Calculations on Fd-3m NdPt2(100) on I-42m Cu2ZnGeS4(001) with r2SCAN+rVV10 (remark: this method failed a lab check: work of separation) yield a W_sep of 2.05 J/m2.
Calculations on Al(111) on a Lu2WO6(001) substrate with r2SCAN+rVV10 (remark: this method failed a lab check: work of separation) yield a W_sep of 1.47 J/m2.